With r2SCAN ΔSCF on r2SCAN+rVV10 geometries, we obtain for a surface O atom (bonded to H and Si, and to Al of the adsorbate; donating an H bond to O; level with the adsorbate-free surface's top heavy atom) beside intact adsorbed AlF3 on α-cristobalite SiO₂(101) slab with single (Q3) silanols at a coverage of 4.9 nm⁻² (0.61 nm⁻² coverage) (remark: its lab check passed, but had no case like this) an O 1s core-level binding energy (CLBE, from the surface's pre-adsorption vacuum level, aligned to one measured peak) of 540.45 eV, an O 1s relative binding energy (substrate line set to zero) of 2.48 eV, an O 1s core-level shift excluding final-state screening, relative to the same line of the substrate of 1.96 eV and a final-state contribution to the O 1s core-level shift relative to the substrate peak of 0.52 eV.